DFT results

| Compound | System | Functional | Average length of the stretching bonds [Å] | Cartesian interatomic force constant along the bond [eV/Å²] |
|---|---|---|---|---|
| α-cristobalite SiO2(101) with a single-silanol density of 4.9 nm⁻² | band of the antisymmetric Si-C stretch of CH3 bonded to Si (mixed with the rock of CH3 bonded to Si; one mode per cell) at the reacting site before the step O-SiMe3* + InMe3 → O-InMe2* + SiMe4 (earlier: SiMe3(NMe2) binds at O-H and loses NMe2 as HNMe2), supercell cross-section 1.6 nm² | r2SCAN+rVV10 | 1.860 | 15.3 |